Computed values

1. Hf<sub>3</sub>TiS<sub>8</sub> [P2/m]: PBE+D3(BJ) formation energy per atom -1.62 eV/atom
2. (010)-oriented Y<sub>2</sub>Mn<sub>2</sub>AlSb surface [Amm2], 5.9 Å film: DFT (PBEsol) work function φ 3.46 eV
3. Zr<sub>4</sub>Ti<sub>4</sub>N<sub>5</sub> [P-4m2]: PET-MAD-S 1.6 (machine-learned potential) G<sub>H</sub> 118.6 GPa, VRH-averaged elastic modulus E 292.6 GPa, elastic tensor component C<sub>11</sub> 375.0 GPa, elastic tensor component C<sub>12</sub> 87.55 GPa, elastic tensor component C<sub>13</sub> 95.93 GPa, elastic tensor component C<sub>33</sub> 337.4 GPa
4. Cd<sub>2</sub>SSe [R3m]: DFT (PBEsol) a 4.203 angstrom, cell parameter along the c axis 20.63 angstrom
5. Cd<sub>2</sub>AsP<sub>3</sub> [C2], substitutional gallium on the cadmium site (Ga<sub>Cd</sub>), 1 in 8: PET-OMAD-S (machine-learned potential) substitution energy 0.30 eV
6. InAlO<sub>3</sub> [R3c], neutral indium vacancy (V<sub>In</sub>), 40-atom cell, from the pure elements: DFT (PBE) ΔE<sub>f</sub> 7.68 eV
7. Bi4S3Te3 [C2/m], sheet, 1 layer: DFT (LDA) cleaving energy 0.23 J m⁻²
8. (100)-oriented monoclinic GaAlO<sub>3</sub> surface [C2/m], 17.3 Å film: DFT (PBE) ionisation energy 6.73 eV